DFT results

Compound & Symmetry & System & Method & net spin moment [Bohr magnetons per atom] \\
\hline
CoNi2Cu & R-3m & (11-20) surface, 3.7 Å film & LDA & 0.00 \\